MACE-MPA-0 (machine-learned potential) run on B2BaMgO6Sr [Cm, monoclinic] finished: V/N = 12.6 Å3/atom